First-principles data

| crystal | system | method | Eckart tunneling correction factor for the highest transition state at 100 °C | Eckart tunneling correction factor for the highest transition state at 200 °C | Eckart tunneling correction factor for the highest transition state at 300 °C | Eckart tunneling correction factor for the highest transition state at 400 °C |
|---|---|---|---|---|---|---|
| homogeneous gas reaction in which ZrCl4 and GeH4 swap ligands to yield ZrHCl3 and GeH3Cl | - | ωB97M-V//ωB97X-D3(BJ) | 1 | 1 | 1 | 1 |
| gas-phase protolysis TiH(CH3)Cp2 + H2 → TiH2Cp2 + CH4 | - | ωB97M-V//ωB97X-D3(BJ) | 1.7 | 1.4 | 1.2 | 1.2 |
| homogeneous gas reaction in which BBr3 and BCl3 swap ligands to yield BBr2Cl and BBrCl2 | - | ωB97M-V//ωB97X-D3(BJ) | 1 | 1 | 1 | 1 |
| gas-phase ligand exchange Ru(acac)2(CO)2 + Al(CH3)2Cl → Ru(acac)Cl(CO)2 + Al(acac)(CH3)2 | acac: acetylacetonate | ωB97M-V//ωB97X-D3(BJ) (ωB97X-V for some structures) | 1 | 1 | 1 | 1 |
| Zr(N(CH3)2)4 + BH3 → ZrH(N(CH3)2)3 + BH2N(CH3)2 (gas phase) | - | ωB97M-V//ωB97X-D3(BJ) | 1 | 1 | 1 | 1 |